{"compound": "LaMn4Al8 intermetallic", "space_group": "I4/mmm, tetragonal", "method": "r²SCAN", "unsigned quadrupole coupling constant (QCC) of Mn [MHz]": 26.2, "highest ν_NQR(Mn) [MHz]": 7.37}
{"compound": "C9H11MnN9O2", "space_group": "C2/c, monoclinic", "method": "r2SCAN+rVV10", "unsigned quadrupole coupling constant (QCC) of O [MHz]": 12.3, "highest ν_NQR(O) [MHz]": 3.41}
{"compound": "Cs4RbNaAs2 (cesium rubidium sodium arsenide)", "space_group": "P-6m2, hexagonal", "method": "r2SCAN+rVV10", "unsigned quadrupole coupling constant (QCC) of Na [MHz]": 3.79, "highest ν_NQR(Na) [MHz]": 1.89}
{"compound": "C12H18Cl3NO2Si2Ti", "space_group": "P-1, triclinic", "method": "r2SCAN+rVV10", "unsigned quadrupole coupling constant (QCC) of Ti [MHz]": 33.8, "highest ν_NQR(Ti) [MHz]": 6.59}
{"compound": "YRhIrB2", "space_group": "I-4m2", "method": "r²SCAN", "unsigned quadrupole coupling constant (QCC) of B [MHz]": 0.881, "highest ν_NQR(B) [MHz]": 0.450}
{"compound": "C12H16N2OS", "space_group": "P-1, triclinic", "method": "r2SCAN+rVV10", "unsigned quadrupole coupling constant (QCC) of S [MHz]": 33.9, "highest ν_NQR(S) [MHz]": 18.5}
{"compound": "SrMnRuGe2", "space_group": "I-4m2", "method": "r²SCAN", "unsigned quadrupole coupling constant (QCC) of Mn [MHz]": 22.2, "highest ν_NQR(Mn) [MHz]": 6.67, "V_zz at the Ru nucleus [×10²¹ V/m²]": 0.05, "η of the EFG at Ru": 0.00, "unsigned quadrupole coupling constant (QCC) of Ru [MHz]": 0.505, "highest ν_NQR(Ru) [MHz]": 0.152}
{"compound": "HfPd2Zn intermetallic", "space_group": "I4/mmm, tetragonal", "method": "r²SCAN", "unsigned quadrupole coupling constant (QCC) of Pd [MHz]": 69.7, "highest ν_NQR(Pd) [MHz]": 20.9, "V_zz at the Zn nucleus [×10²¹ V/m²]": -0.67, "η of the EFG at Zn": 0.00, "unsigned quadrupole coupling constant (QCC) of Zn [MHz]": 1.98, "highest ν_NQR(Zn) [MHz]": 0.593}
{"compound": "KCrW2O8 (potassium chromium tungsten oxide)", "space_group": "P-3m1, trigonal", "method": "r2SCAN+U", "unsigned quadrupole coupling constant (QCC) of Cr [MHz]": 1.00, "highest ν_NQR(Cr) [MHz]": 0.504, "V_zz at the W nucleus [×10²¹ V/m²]": 3.02, "η of the EFG at W": 0.03}
{"compound": "CaLa2Al9 intermetallic", "space_group": "R-3m, rhombohedral", "method": "r²SCAN", "unsigned quadrupole coupling constant (QCC) of La [MHz]": 0.438, "highest ν_NQR(La) [MHz]": 0.094}
{"compound": "Ca2Pd6Bi", "space_group": "C2/m", "method": "r²SCAN", "unsigned quadrupole coupling constant (QCC) of Bi [MHz]": 277, "highest ν_NQR(Bi) [MHz]": 45.5}
{"compound": "ScZrTi2Sb2", "space_group": "I4mm", "method": "r²SCAN", "unsigned quadrupole coupling constant (QCC) of Zr [MHz]": 27.7, "highest ν_NQR(Zr) [MHz]": 8.30, "V_zz at the Ti nucleus [×10²¹ V/m²]": -2.42, "η of the EFG at Ti": 0.30, "unsigned quadrupole coupling constant (QCC) of Ti [MHz]": 14.5, "highest ν_NQR(Ti) [MHz]": 3.07}